Simulation summary

RhSb (Pnma), r2SCAN structure, axes b < a < c | DFT-r2SCAN | mean Fermi velocity 5.37 ×10⁵ m/s
cubic LiGa (Fd3̄m, no. 227), DFT-r2SCAN optimised crystal structure | LAK | mean Fermi velocity 7.01 ×10⁵ m/s
hexagonal ZrRhGa (P6̄2m, no. 189), DFT-r2SCAN optimised crystal structure | LAK | mean Fermi velocity 4.02 ×10⁵ m/s
orthorhombic La₃B₂N₄ (Immm, no. 71), r2SCAN-relaxed structure, a < b < c | LAK | mean Fermi velocity 5.56 ×10⁵ m/s
hexagonal La₂Al₂I (P6₃/mmc, no. 194), DFT-r2SCAN optimised crystal structure | r²SCAN with spin–orbit coupling (remark: without dispersion, so weakly bound layers or chains may lie too far apart) | mean Fermi velocity 5.15 ×10⁵ m/s
hexagonal YAuIn (P6̄2m, no. 189), DFT-r2SCAN optimised crystal structure | r²SCAN with spin–orbit coupling | mean Fermi velocity 5.65 ×10⁵ m/s
orthorhombic LiBaGe₂ (Pnma, no. 62), r2SCAN-optimized geometry with lattice parameters b < a < c | LAK | mean Fermi velocity 6.72 ×10⁵ m/s
L21 Pd₂ScAl, DFT-r2SCAN optimised crystal structure | LAK (remark: the lattice has imaginary phonons at 295 K in one or more functionals) | mean Fermi velocity 6.83 ×10⁵ m/s
orthorhombic molybdenum hemicarbide, r2SCAN-relaxed structure, a < c < b | LAK | mean Fermi velocity 4.72 ×10⁵ m/s
orthorhombic PdSn₃ (Cmce, no. 64), r²SCAN geometry, b < c < a setting | DFT-PBEsol | mean Fermi velocity 7.07 ×10⁵ m/s
filled β-Mn-type Mo₃Pd₂N, DFT-r2SCAN optimised crystal structure | LAK | mean Fermi velocity 2.36 ×10⁵ m/s
orthorhombic LiSr₂Ge₃ (Fmmm, no. 69), r2SCAN-relaxed structure, a < b < c | LAK | mean Fermi velocity 3.36 ×10⁵ m/s